LaZrSbO$_{6}$ in P312 by r2SCAN => m$_{e}$* in the ab plane 0.56 m_e, electron effective mass along the c axis 0.82 m_e
Tb$_{2}$ZrSe$_{5}$ in Pnma by r2SCAN => effective electron mass in the b direction 0.45 m_e, electron effective mass along the c axis 1.0 m_e, m$_{e}$*[100] 1.6 m_e
Ca3Al3TaSi2O14 in P321 by r2SCAN => m$_{e}$* in the ab plane 35 m_e, electron effective mass along the c axis 1.1 m_e
BiMnO$_{4}$ in I4$_{1}$/a by r2SCAN+U => m$_{e}$* in the ab plane 1.9 m_e, electron effective mass along the c axis 7.8 m_e
CaCrO$_{3}$ in P$\bar{1}$ by r2SCAN+U => m$_{e}$* along [110] 2.2 m_e, electron mass 23° off the [1$\bar{1}$0] direction 12 m_e, electron mass 22° off the [101] direction 16 m_e
Rb2TaNiS4 in Fddd by r2SCAN+rVV10 => effective electron mass in the b direction 5.5 m_e, m$_{e}$*[100] 7.8 m_e
NaMo$_{6}$Br$_{13}$ in P$\bar{1}$ by r2SCAN+U+rVV10 => electron mass 5° off the [011] direction 9.1 m_e, electron effective mass at 23° from the b axis 17 m_e
K2Cd(SeO4)2·2H2O in P-1 by r2SCAN => m$_{e}$* at 16° from the ab-plane normal 0.46 m_e, electron mass 15° off the [1$\bar{1}$0] direction 0.49 m_e, electron mass 11° off the [110] direction 0.61 m_e
In$_{2}$USnCl$_{8}$ in P$\bar{1}$ by r2SCAN+rVV10 => effective electron mass at 5° to the c direction 17 m_e, electron mass 14° off the [1$\bar{1}$0] direction 46 m_e
KZrSe$_{2}$F in P2$_{1}$/m by r2SCAN+rVV10 => effective electron mass in the b direction 0.29 m_e, effective electron mass at 2° to the c direction 9.5 m_e
RaAc$_{2}$MnS$_{5}$ in I4/mcm by r2SCAN+rVV10 => m$_{e}$* in the ab plane 0.47 m_e, electron effective mass along the c axis 0.88 m_e
Ag$_{2}$CrF$_{8}$ in P$\bar{1}$ by r2SCAN => electron effective mass m$_{e}$* at 4° from a 0.43 m_e, m$_{e}$* at 7° from the ab-plane normal 3.3 m_e, electron effective mass at 8° from the b axis 12 m_e